First-principles data

WReSe4 (space group P21/m, no. 11) by PBE+D3(BJ) => mean W-site bond distance (CN = 8) 2.624 Å